| formula | symmetry | system | functional | remark | result |
|---|---|---|---|---|---|
| MnHgCl2 | C2/m | +1.6% biaxial strain in the (010) plane | DFT (PBEsol) | doubtful | lattice constant c 9.680 Å |
| SrAgSi3 | I4mm | on the lattice of SrAgGe3 | rSCAN | - | calculated band gap 0.0 eV |
| AgCu₂Sn₂ | P6̄m2, No. 187 | - | DFT-LDA | - | density of states within about 0.2 eV of the Fermi level 0.346 states/eV per atom; shear modulus (Hill average) 12.12 GPa; Young's modulus (Hill average) 34.92 GPa; elastic constant C11 125.8 GPa; elastic constant C12 118.6 GPa; elastic constant C13 52.07 GPa |
| ordered Sn₀.₂₅Ge₀.₇₅O | P1, No. 1 | (001) plane strained biaxially by +2.25%, remaining dimensions unchanged | r2SCAN+rVV10 | - | mean distance to the nearest neighbour 1.943 Å; shortest distance from Ge to its first shell of neighbours 1.901 Å; longest distance from Ge to its first shell of neighbours 1.960 Å |
| Cd₃Hg₃Se₂Te₄ | Cm, No. 8 | +2.4% uniaxial strain parallel to [010] | DFT (PBEsol) | - | volume 32 Å³ per atom |
| ordered Ga₀.₆Al₀.₄P₀.₂As₀.₈ | R3m, No. 160 | -0.8% uniaxial strain parallel to [112̄0] | r2SCAN meta-GGA | without LO-TO splitting | top optical phonon 387 cm⁻¹ |
| Cs₂KInBr₄ | P2/m, No. 10 | under 6 GPa | r2SCAN meta-GGA | - | lowest optical phonon at the zone centre (negative if imaginary) -37.90 cm⁻¹; mean electronic relative permittivity 3.607; long-wavelength refractive index (mean over directions) 1.899 |
| CsGeBr₃ | Pnma, No. 62 | - | r2SCAN meta-GGA | - | lowest optical phonon at the zone centre (negative if imaginary) -83.45 cm⁻¹ |
| LaHTeSe | Pm, No. 6 | - | WC | - | energy of formation -1.0 eV per atom |
| Fe3Ni3Zn2C2 | Fmmm | - | r2SCAN meta-GGA | - | volume 11 Å³ per atom |
| Sc₃ZnAl₃Ge₂ | P6̄2m, No. 189 | - | PET-OMAD-S (machine-learned potential) | - | shear modulus (Hill average) 25.50 GPa; Young's modulus (Hill average) 69.67 GPa; elastic constant C11 113.9 GPa; elastic constant C12 102.3 GPa; elastic constant C13 45.51 GPa; elastic constant C33 167.1 GPa |
| Mn₂RhGe | P4/mmm, No. 123 | - | PET-OMat-S (machine-learned potential) | without LO-TO splitting | top optical phonon 273 cm⁻¹ |
| W2RhNi | Pmm2 | - | r2SCAN meta-GGA | - | resistivity at 300 K 15 μΩ cm |
| LaAlSi | I4₁md, No. 109 | - | DFT (PBEsol) | - | elastic constant C44 68.19 GPa; Poisson's ratio (Hill average) 0.219; longitudinal speed of sound in a polycrystal 5.825 km/s; transverse speed of sound in a polycrystal 3.495 km/s; elastic Debye temperature 409.5 K |
| MgZnHgO₃ | P2/m, No. 10 | +2% axial strain along [001] at fixed cross-section | B1WC | - | calculated band gap 2.1 eV |
| ScHf₃C₂S₂ | P3m1, No. 156 | - | DFT (PBEsol) | - | lowest optical phonon at the zone centre (negative if imaginary) 80.82 cm⁻¹; resistivity from phonons at 300 K (in the basal plane) 21.08 μΩ cm; resistivity from phonons at 300 K (along c) 67.46 μΩ cm; electron-phonon coupling constant λ 0.307; electrons' mean free path at 300 K 7.552 nm |